Computed values

Crystal	System	Functional	Remark	Ir 4f7/2 binding energy (referenced to the Fermi level, calibrated to one measured line) [eV]	Ir 4f7/2 BE shift from the substrate signal [eV]
Ir(111), with a quarter layer of O in fcc hollows (2×2)	surface Ir atom (bonded to 9 Ir, and to Ti and I of the adsorbate; 1.2 Å below the adsorbate-free surface's top heavy atom; one of 2 alike) beside intact adsorbed TiI4, coverage 0.98 per nm²	RPBE ΔSCF on r2SCAN+rVV10 geometries	its lab check passed, but had no case like this; at best metastable, as a reacted form is lower; a bond of the surface opens	60.41	-0.40